Simulation summary

OH-terminated α-cristobalite SiO2(101) with 4.9 single Si-OH groups per nm², band of the bend of OH bonded to Si (mixed with the Si-O stretch of OH bonded to Si; motion of the slab's own bonds; 2 modes per cell) at the reacting site before the step O-H* + SiMe3(OEt) → O-SiMe2(OEt)* + CH4, cell area 1.6 nm² | DFT-PBEsol (remark: not checked against measurements) | infrared intensity per cell for polarization perpendicular to the surface 17 km/mol
Ga-Zn-O in the amorphous phase (Ga:Zn at. ratio 2:1), O atom (bonded to 2 Ga and 2 Zn; 2.80 Å from the defect) at an O vacancy (charge 0; the missing O was bonded to 2 Ga and 1 Zn; nearest metals Ga at 1.4 Å, Ga at 1.5 Å, Zn at 2.1 Å, Zn at 3.1 Å and Ga at 3.1 Å) | DFT-r2SCAN (remark: not checked against measurements; a learned potential made the glass; with the core hole its sign may differ) | initial-state chemical shift of the O 1s binding energy from its mean in the defect-free film 0.18 eV | initial-state oxygen 1s core-electron binding energy minus that of the same atom without the defect 0.20 eV
the reaction Hf(HCl)(NH)Cl3* → Hf(NH)Cl3* + HCl* on Hf/N-terminated HfN(100) | harmonic transition-state theory on r2SCAN+rVV10//rev-vdW-DF2 (remark: the same calculation in rev-vdW-DF2 missed its lab check on barriers; freeing the products takes more than this barrier; only an estimate, as no saddle converged; a reactant or product has no intact minimum) | decadic logarithm of the forward rate coefficient in s⁻¹ at 200 °C 9.0 | decadic logarithm of the forward rate coefficient in s⁻¹ at 300 °C 9.6 | decadic logarithm of the forward rate coefficient in s⁻¹ at 400 °C 10.0
Sr+W co-substituted HfO2 with the tetragonal P42/nmc structure (cation-site fractions: 6.25% Sr, 6.25% W), zero pressure, one Hf28Sr2W2O64 SQS | DFT-PBEsol (remark: not checked against measurements; the tetragonal cell is distorted, and is tetragonal only on average) | shortest pseudocubic lattice parameter 5.113 Å | intermediate pseudocubic lattice parameter 5.124 Å | longest cell edge in the pseudocubic setting 5.144 Å
zircon-type ZrSiO4, defect pair of a nitrogen atom occupying an oxygen lattice site and a lanthanum atom occupying a zirconium lattice site, charge +1, spin 1/2, about C1 symmetry, nucleus: Zr with 8 O at 2.08 to 2.33 Å, 4.25 Å from the atom with the most spin | r2SCAN on HSE06 geometries (remark: a lower, rearranged state exists) | quadrupole interaction constant eQV_zz/h for zirconium-91 -30.9 MHz | spin-up minus spin-down electron count in the atom's Voronoi cell 0.006 electrons
diamond-cubic Ge (Fd-3m, cubic), defect pair of oxygen in an interstitial position and a germanium vacancy, overall spin moment 1 μB when the defect charge is -1, 0 μB when it is -2 | DFT-HSE06 (remark: such energies were too low in their lab check) | vertical photoluminescence energy for electron capture at charge -1 0.07 eV | vertical photoionisation energy for electron release from charge state -2 0.33 eV | photon energy of vertical emission on hole capture at charge -2, if radiative 0.46 eV | vertical excitation energy from the VBM to the defect level, initial charge state -1 0.72 eV
reaction Si3H8* → SiH3SiH2SiH2* + H* on Ni-terminated δ-Ni2Si(100) (axes b < a < c) precovered with 5.7 CO per nm², surface cell area 1.05 nm² | RPBE//rev-vdW-DF2 (remark: the layer rearranges into a higher form than its reference, and a lower one may exist) | Ea,rev (from separately adsorbed products) 0.29 eV | energy of the activated complex relative to the reactant in the gas phase -0.06 eV | ΔETS relative to the clean surface (gas-phase reference for both) 2.13 eV
a shorted capacitor of polar (Pca21) Hf0.5Zr0.5O2 (111) between Ru(0001) electrodes, 6 cation planes thick, ordered alloy, hcp Ru strained to fit the film, single domain, polarization counted from cubic fluorite, with Ga in place of all the outermost cations and 1/2 O removed for each outermost cation at its top interface, polarized toward the top interface, at the interface that the polarization points toward | r2SCAN+rVV10 (remark: not checked against measurements; an interface reacted) | distance along the interface normal from the film's last cations to the 1st electrode layer 2.35 Å | buckling Δz of the first electrode plane 0.05 Å | QTAIM charge per unit area on the closer half of the electrode 1.08 e/nm² | mean O Bader charge (outermost O sites of the film) -1.08 e | Δz_max of the film's O beyond its outermost cations 1.26 Å
gaseous NiF(dmamp), name: (1-dimethylamino-2-methyl-2-propoxo)fluoronickel | G0W0@ωB97X-D3(BJ)//ωB97X-D3(BJ) (remark: not checked against measurements) | BE of occupied level 25 (levels counted from the highest, degeneracies grouped) 13.9 eV | BE of occupied level 26 (levels counted from the highest, degeneracies grouped) 14.2 eV | BE of occupied level 27 (levels counted from the highest, degeneracies grouped) 14.5 eV | BE of occupied level 28 (levels counted from the highest, degeneracies grouped) 14.6 eV | BE of occupied level 29 (levels counted from the highest, degeneracies grouped) 14.7 eV | BE of occupied level 30 (levels counted from the highest, degeneracies grouped) 14.7 eV
c-Si, defect pair of tellurium at a substitutional site and antimony at a substitutional site, overall spin moment 0 μB when the defect charge is +1, 1 μB when it is 0 | DD-r2SCAN (remark: it has rearranged away from the named sites; depends on the cell's size; such values missed their lab check) | relaxation energy in charge state +1, from the equilibrium geometry of charge state 0 0.04 eV | electron–phonon coupling strength (Huang–Rhys factor) in charge state +1, from the geometry of charge state 0 1.8 | effective phonon energy ħΩ in charge state +1, along the +1/0 configuration coordinate 22 meV | relaxation energy in charge state 0, from the equilibrium geometry of charge state +1 0.03 eV | electron–phonon coupling strength (Huang–Rhys factor) in charge state 0, from the geometry of charge state +1 1.7 | effective phonon energy ħΩ in charge state 0, along the +1/0 configuration coordinate 21 meV
single silicon atom on a pristine suspended graphene membrane | rev-vdW-DF2 on r2SCAN+rVV10 geometries (remark: barely checked against measurements) | energy released on binding the free atom at its most stable site 0.68 eV
TaN (P-6m2), Sb on N's site, rich limits set by the pure elements or spontaneous vacancies, ignoring other compounds | optB86b-vdW on r2SCAN geometries (remark: not checked against measurements) | solution energy of Sb under Ta-rich conditions, relative to bulk Sb 8.36 eV | solution energy of Sb under N-rich conditions, relative to bulk Sb 11.03 eV
amorphous In-Ga-Zn oxide (In:Ga:Zn = 3:1:1), O atom (bonded to 3 In and 1 Zn at 2.03 to 2.30 Å), defect-free, quenched sample 7 | HSE06 on r2SCAN geometries (remark: such values missed their lab check; a learned potential made the glass) | C_Q(¹⁷O) 3.54 MHz
Ga3AlP4 (P-43m, cubic), cerium atom occupying an aluminum lattice site, alloy with an ordered atomic arrangement | r2SCAN with HSE06 band edges (remark: not checked against measurements) | ZPL (e⁻ capture at q = +1) 1.73 eV | lattice relaxation energy for electron capture by the +1 charge state 0.24 eV | mean phonon energy ħω for electron capture at q = +1 27 meV | classical energy barrier to non-radiative electron capture by the defect in charge state +1 2.30 eV | FWHM at 300 K of the luminescence from electron capture by a centre of charge +1 0.27 eV
aqueous cleavage of the B-N bond of B(NH2)(OH)-NHB(NH2)2 (a cluster model of boron nitride) by water, associative pathway in pure water, 3 extra explicit H2O | ωB97M-V/SMD//B3LYP-D4 (remark: this method missed its lab check; the change with temperature is unreliable) | free energy of activation ΔG_act (80 °C, max. rise from reactants or any prior minimum) 96.7 kJ mol⁻¹ | log10 of the reaction rate per bond in 1/s from the Eyring equation for pure water at 80 °C -1.4 | free energy of activation ΔG_act (160 °C, max. rise from reactants or any prior minimum) 112.7 kJ mol⁻¹ | log10 of the reaction rate per bond in 1/s from the Eyring equation for pure water at 160 °C -0.6
Ga-Zn-O in the amorphous phase (Ga:Zn at. ratio 1:5), Zn atom (neighbours O at 1.89, 1.92 and 1.97 Å; nearest metal Zn at 2.82 Å; 2.06 Å from the defect) at an O vacancy (charge +2; the missing O was bonded to 4 Zn; nearest metals Zn at 2.1 Å, Zn at 2.4 Å, Zn at 2.6 Å, Zn at 3.0 Å and Ga at 3.2 Å) | HSE06 on r2SCAN geometries (remark: such values missed their lab check; a learned potential made the glass; includes a lasting rearrangement of the glass) | ⁶⁷Zn quadrupolar coupling constant C_Q 51.3 MHz | η (EFG) 0.22